Compound & Space group & System & Method & Remark & Result \\
\hline
GaSb (gallium(III) antimonide) & F-43m & N on Sb's site at the antiphase boundary on (110), in the q = 0 charge state & r2SCAN (VASP) & - & V_rel (far from the fault) -47.2 Å³ \\
wz-AlN:Mg,Ta with 25% Mg and 12.5% Ta as percentages of all cation sites & - & (0001) film, biaxial strain ε = 0%, one quasi-random cation arrangement in an Al30Mg12Ta6N48 cell & PBEsol & not checked against measurements & ε⊥^S (static, E ⊥ c) 9.48; static dielectric tensor component ε33 at fixed strain 12.12 \\
gas-phase reaction Ru(dmbd)(CO)2 + C6H5OH → RuH(OC6H5)(dmbd)(CO)2 & - & second reactant: a molecular model of a phenolic hydroxyl; surface modeled: an oxidised carbon mask, or a resist; dmbd: 2,3-dimethylbutadiene & transition-state theory with Eckart tunneling on ωB97M-V//ωB97X-D3(BJ) & not checked against measurements; part of the path wasn't followed, so the barrier may be higher & log10 of the fraction of collisions leading to reaction at 100 °C (high-pressure limit) -16.0; log10 of the fraction of collisions leading to reaction at 200 °C (high-pressure limit) -14.2; log10 of the fraction of collisions leading to reaction at 300 °C (high-pressure limit) -12.9; log10 of the fraction of collisions leading to reaction at 400 °C (high-pressure limit) -12.0 \\
TiO2 with a rutile-type crystal structure & - & (110) film strained 25% of the way to the lattice of MoO2, space group Imma, the ideal rutile cell's axes a ≤ b & r2SCAN+rVV10 & this method missed its lab check; r2SCAN+rVV10 missed a lab check of how strain shifts anatase's soft mode; undoped rutile TiO2 comes out much too soft & soft-mode frequency (E ∥ a) 102 cm-1; b-axis soft-mode frequency 102 cm-1; ω_soft (E ∥ c) 99 cm-1; soft-mode share of the a-axis lattice permittivity 0.18; soft-mode share of the b-axis lattice permittivity 0.18; relative weight of the soft mode in the phonon part of the permittivity (E ∥ c) 0.17 \\
carbon substituting for boron next to an adsorbed hydrogen atom in suspended monolayer h-BN & - & - & dielectric-dependent range-separated hybrid r2SCAN & one charge is never the lowest in HSE06 (negative U); such values missed their lab check & (+/0) charge transition level above the VBM 0.51 eV; defect level ε(+1/0) with respect to the vacuum level -7.33 eV \\
C54 TiSi2(001) with one adsorbed Ti atom per cell & - & 157 Å² surface cell, with a the shortest axis and c the longest & LAK + Boltzmann transport & the same calculation in r2SCAN missed its lab check on pure metals; the bare face reconstructs in this cell; includes a change of the whole surface's reconstruction & non-specularity 1 − p of electron scattering (0 if specular) 0.767; ⟨Δρ·d⟩ per surface, average over current directions, thick film 12.56 μΩ cm nm; (ρ − ρ_bulk)·d per surface of a thick film, current parallel to [100] 13.71 μΩ cm nm; (ρ − ρ_bulk)·d per surface of a thick film, current parallel to [010] 11.38 μΩ cm nm; diffuse-scattering cross-section of a single defect 79.0 Å²; resistivity-thickness product increment from surface defects, per unit areal density (1 nm⁻²), referenced to the clean surface 12.94 μΩ cm nm \\
electron-impact ion-pair formation of Be⁺ and Br⁻ from gas-phase BeBr & - & - & CCSD(T)//ωB97X-D3(BJ) & not checked against measurements & thermodynamic threshold (T = 0 K) 9.10 eV \\
the reaction HF* → F* + H* on Mo(110) precovered with 10.7 O per nm² & - & 1.12 nm² cell & harmonic transition-state theory on rev-vdW-DF2 & this method missed its lab check on clean surfaces' barriers; the layer has a lower arrangement that the search missed & log10 k_fwd (s⁻¹) at 200 °C 6.2; log10 k_fwd (s⁻¹) at 300 °C 7.4; log10 k_fwd (s⁻¹) at 400 °C 8.2; log₁₀ of the reaction probability per gas-surface collision at 300 °C, without blocking by the layer -4.6 \\
amorphous SiO2 with 4.1 OH/nm² & - & reaction O-[C3H9Si]* + Hf(NEtMe)4 → O-Hf(NEtMe)3* + [C3H9Si]NEtMe (Hf(NEtMe)4 = tetrakis(ethylmethylamido)hafnium) at a full inhibitor layer of (dimethylamino)trimethylsilane (bound by SiMe3(NMe2) + H* → SiC3H9* + C2H7N; 2.8 per nm²), 1.45 nm² surface unit cell, gas-phase pressure of 10 Pa & transition-state theory on r2SCAN+rVV10 & not checked against measurements; a higher saddle may lie on the way; from a constrained structure, not a true saddle; one patch of a glass that a learned potential made; the slab has a lower form; with estimated vibrations & log10 of the net rate per site in s⁻¹ at 150 °C, ignoring competing reactions -31.6; log10 of the net rate per site in s⁻¹ at 250 °C, ignoring competing reactions -27.1; log10 of the net rate per site in s⁻¹ at 350 °C, ignoring competing reactions -24.0 \\
Cu2O(100) with 5.6 bridging OH per nm² (a model of copper's native oxide) & - & bis(ethylcyclopentadienyl)ruthenium adsorbed on a full inhibitor layer of (dimethylamino)trimethylsilane (bound by SiMe3(NMe2) + H* → SiC3H9* + C2H7N; 2.8 per nm²), 1.43 nm² cell & transition-state theory on rev-vdW-DF2//r2SCAN+rVV10 & not checked against measurements; with estimated vibrations & base-10 logarithm of the rate constant for desorption of the intact molecule in s⁻¹ at 150 °C 12.0 \\
gaseous CdF⁺ & - & singlet, cation of: cadmium monofluoride & ωB97X-D3(BJ) & - & zero-point energy 0.039 eV; harmonic vibrational frequency 628 cm-1 \\
clean (110) surface of RuAl & - & surface Ru atom (bonded to 6 Al and 4 Ru, and to F of the adsorbate; 0.1 Å above the adsorbate-free surface's top heavy atom) beside intact adsorbed CF3, adsorbed at an areal density of 1.00/nm² & r2SCAN on r2SCAN+rVV10 geometries & at best metastable, as a reacted form is lower & net Bader charge of the ruthenium atom in the ground state -1.57 e; q_Bader(Ru) with the core hole (hole charge included) -1.41 e \\